First-principles data

PBE gives TaNbC2 (R-3m) (+3% uniaxial strain along [11-20], other dimensions held) an electronic density of states near the Fermi level (within about 0.2 eV) of 0.352 states/eV per atom, a mean carrier speed at the Fermi energy of 7.232 10⁵ m/s, a total energy per atom referenced to zero strain of 17.83 meV atom⁻¹ and an applied uniaxial stress (σ > 0 for tension) of 16.36 GPa. RPBE predicts that Co3SeSn2S (R3m) has an electronic density of states near the Fermi level (within about 0.2 eV) of 0.489 states/eV per atom, a spin polarization near the Fermi level of 43.44 % and a maximum local spin moment of 0.303 μ_B. rev-vdW-DF2 gives Pb2CGe (P-4m2) an electronic density of states near the Fermi level (within about 0.2 eV) of 0.352 states/eV per atom and a mean carrier speed at the Fermi energy of 4.070 10⁵ m/s. PBEsol gives CaTl3 (Pm-3m) an electronic density of states near the Fermi level (within about 0.2 eV) of 0.541 states/eV per atom. LDA predicts that Li2AuAs (Fm-3m) has an electronic density of states near the Fermi level (within about 0.2 eV) of 0.286 states/eV per atom and a mean carrier speed at the Fermi energy of 9.527 10⁵ m/s. WC predicts that Cd2STe (R-3m) has an electronic density of states near the Fermi level (within about 0.2 eV) of 0.254 states/eV per atom and a mean carrier speed at the Fermi energy of 5.347 10⁵ m/s. r2SCAN+rVV10 predicts that TiMoCSn (Pmm2) (at 6 GPa) has an electronic density of states near the Fermi level (within about 0.2 eV) of 0.861 states/eV per atom. LDA predicts that Ni3Cd3Se4 (Pm) (on the lattice of Ni3Cd3Te4) has an electronic density of states near the Fermi level (within about 0.2 eV) of 0.608 states/eV per atom. PBEsol gives VMoGeSi3 (Amm2) an electronic density of states near the Fermi level (within about 0.2 eV) of 0.368 states/eV per atom. r2SCAN gives W2PtSi3 (Cm) an electronic density of states near the Fermi level (within about 0.2 eV) of 0.429 states/eV per atom. PBE gives Hf2TaNbN4 (P2/m) (at 8 GPa) an electronic density of states near the Fermi level (within about 0.2 eV) of 0.330 states/eV per atom. PBE gives MnFePt4Al2 (R-3m) an electronic density of states near the Fermi level (within about 0.2 eV) of 0.710 states/eV per atom, a spin polarization near the Fermi level of -42.00 % and a maximum local spin moment of 3.663 μ_B. PBEsol gives a two-dimensional crystal of HfTaS2Te2 (+1% biaxial strain in its plane) an electronic density of states near the Fermi level (within about 0.2 eV) of 0.514 states/eV per atom, a total energy per atom referenced to zero strain of 1.337 meV atom⁻¹ and an average in-plane stress (tensile positive) of 0.775 N/m. LAK gives Sn5Te4 (I4/mmm) an electronic density of states near the Fermi level (within about 0.2 eV) of 0.367 states/eV per atom. r2SCAN predicts that sudburyite (PdSb) (P63/mmc) (started as P63/mmc) has an electronic density of states near the Fermi level (within about 0.2 eV) of 0.437 states/eV per atom and a mean carrier speed at the Fermi energy of 8.025 10⁵ m/s. WC predicts that TiAs (Fm-3m) has an electronic density of states near the Fermi level (within about 0.2 eV) of 0.754 states/eV per atom and a mean carrier speed at the Fermi energy of 4.457 10⁵ m/s. PBE+D3(BJ) predicts that Si3C (R3m) has an electronic density of states near the Fermi level (within about 0.2 eV) of 0.196 states/eV per atom and a mean carrier speed at the Fermi energy of 7.513 10⁵ m/s. LAK gives Zr2Cu (I4/mcm) an electronic density of states near the Fermi level (within about 0.2 eV) of 1.141 states/eV per atom. MS2 predicts that GaP (P63/mmc) has an electronic density of states near the Fermi level (within about 0.2 eV) of 0.347 states/eV per atom and a relative energy vs. the R-3m polymorph of 313.0 meV atom⁻¹. r2SCAN gives Ta4AlSiC2 (Pm) (at 20 GPa) an electronic density of states near the Fermi level (within about 0.2 eV) of 0.318 states/eV per atom. PBEsol gives YCd3 (Fm-3m) (at 2 GPa) an electronic density of states near the Fermi level (within about 0.2 eV) of 0.314 states/eV per atom and a mean carrier speed at the Fermi energy of 8.485 10⁵ m/s. PBE predicts that Na2Al2SiAs (P4mm) (remark: doubtful) has an electronic density of states near the Fermi level (within about 0.2 eV) of 0.289 states/eV per atom. PBEsol predicts that Zr2CN (R-3m) (+3% biaxial strain in the (0001) plane, other dimensions held) has an electronic density of states near the Fermi level (within about 0.2 eV) of 0.264 states/eV per atom, a mean carrier speed at the Fermi energy of 7.852 10⁵ m/s, a total energy per atom referenced to zero strain of 39.17 meV atom⁻¹ and a mean in-plane stress σ∥ (positive = tensile) of 16.15 GPa. PBE gives TiNbGa2 (Pmmm) (-1.5% biaxial strain in the (001) plane) an electronic density of states near the Fermi level (within about 0.2 eV) of 0.504 states/eV per atom, a mean carrier speed at the Fermi energy of 4.746 10⁵ m/s, a total energy per atom referenced to zero strain of 5.666 meV atom⁻¹ and a mean in-plane stress σ∥ (positive = tensile) of -3.965 GPa. PBE gives AgAu4Pd (P-6m2) an electronic density of states near the Fermi level (within about 0.2 eV) of 0.341 states/eV per atom. r2SCAN+rVV10 gives Ni4GeSi3 (R3) (+1.5% biaxial strain in the (10-10) plane) an electronic density of states near the Fermi level (within about 0.2 eV) of 0.344 states/eV per atom. r2SCAN+rVV10 predicts that NbReTe4 (P-6m2) has an electronic density of states near the Fermi level (within about 0.2 eV) of 0.757 states/eV per atom. PBEsol predicts that ZrNb2MoN4 (P-3m1) (+1% biaxial strain in the (11-20) plane) has an electronic density of states near the Fermi level (within about 0.2 eV) of 0.368 states/eV per atom, a total energy per atom referenced to zero strain of 3.944 meV atom⁻¹ and a mean in-plane stress σ∥ (positive = tensile) of 6.277 GPa. PBEsol predicts that GePbCSn (P-4m2) has an electronic density of states near the Fermi level (within about 0.2 eV) of 0.218 states/eV per atom. PBEsol predicts that OsSi (Pm-3m) (remark: doubtful) has an electronic density of states near the Fermi level (within about 0.2 eV) of 0.160 states/eV per atom. rev-vdW-DF2 gives CoCuTe3 (C2/m) (+2% biaxial strain in the (001) plane, other dimensions held) an electronic density of states near the Fermi level (within about 0.2 eV) of 0.843 states/eV per atom, a spin polarization near the Fermi level of -24.34 %, a maximum local spin moment of 0.714 μ_B, a total energy per atom referenced to zero strain of 8.368 meV atom⁻¹ and a mean in-plane stress σ∥ (positive = tensile) of 2.910 GPa. PBE predicts that WMo (Cmmm) (+3% biaxial strain in the (010) plane) has an electronic density of states near the Fermi level (within about 0.2 eV) of 0.556 states/eV per atom, a mean carrier speed at the Fermi energy of 7.537 10⁵ m/s, a total energy per atom referenced to zero strain of 38.15 meV atom⁻¹ and a mean in-plane stress σ∥ (positive = tensile) of 12.77 GPa.